[CAM-B3LYP] wurtzite cadmium oxide: computed E_gap = 3.95 eV [expt.: CdO (rocksalt, Fm-3m): band gap 0.84 eV (300 K, indirect)]